DFT results

* Al6Cu3Co [P3m1], Hg substitutional on Al (HgAl) (site 6 of 6), 1/18 substitution: r2SCAN a-axis length 4.109 Å, length of lattice vector c 9.875 Å, mean distance between the dopant and its 6 nearest neighbours 2.584 Å, lattice volume change on a per-atom basis 1.819 %
* CrCsSe2 [R3m]: HSE06 a-axis length 3.887 Å, length of lattice vector c 24.19 Å, density ρ 5.397 g/cc, mean distance to the closest neighbouring atom 2.824 Å, average nearest-neighbor distance around Cs (CN = 6) 3.525 Å
* HfCu2Te3 [P-1], Ag substitutional on Cu (AgCu) (next to 1 Cu, 2 Hf and 4 Te), 1/8 substitution: r2SCAN a-axis length 4.111 Å, b lattice parameter 7.310 Å, length of lattice vector c 10.46 Å, mean distance between the dopant and its 7 nearest neighbours 2.859 Å, lattice volume change on a per-atom basis 1.506 %
* CuAu3 [Pm-3m], Sn substitutional on Au (SnAu), 1/24 substitution: r2SCAN a-axis length 4.023 Å, mean distance between the dopant and its 12 nearest neighbours 2.874 Å, lattice volume change on a per-atom basis 0.869 %
* SnCdNa2Cl6 [R3], I substitutional on Cl (ICl) (site 1 of 2), 1/24 substitution: HSE06 a-axis length 7.045 Å, length of lattice vector c 18.96 Å, mean distance between the dopant and its 4 nearest neighbours 3.060 Å, lattice volume change on a per-atom basis 1.752 %
* Ga5Al2As5Sb2 [P1], Sn substituting for Ga (site 1 of 5), 1 in 10: r2SCAN a-axis length 4.156 Å, b lattice parameter 9.246 Å, length of lattice vector c 10.15 Å, mean distance between the dopant and its 4 nearest neighbours 2.673 Å, lattice volume change on a per-atom basis 2.840 %
* CdHgTe2 [P3m1], Li substituting for Hg (site 2 of 2), 1 in 8: r2SCAN a-axis length 4.611 Å, length of lattice vector c 15.17 Å, mean distance between the dopant and its 4 nearest neighbours 2.742 Å, lattice volume change on a per-atom basis -1.318 %
* ZrTiSn [I4/mmm]: PBEsol a-axis length 3.955 Å, length of lattice vector c 15.57 Å, density ρ 7.030 g/cc, mean distance to the closest neighbouring atom 2.845 Å, minimum nearest-neighbour distance 2.797 Å